r2SCAN predicts that PdAu intermetallic (C2/m, monoclinic) has a Pd 4d PDOS per atom integrated over occupied states of 9.4, an occupied Pd 4d band centre relative to EF of -2.00 eV, an Au 5d PDOS per atom integrated over occupied states of 9.7 and an occupied Au 5d band centre relative to EF of -3.91 eV.

r2SCAN predicts that VCoNi₂ intermetallic (I4̄m2, tetragonal) has a magnitude of e²qQ/h at the Co site of 12.5 MHz and a highest Co NQR frequency of 2.67 MHz.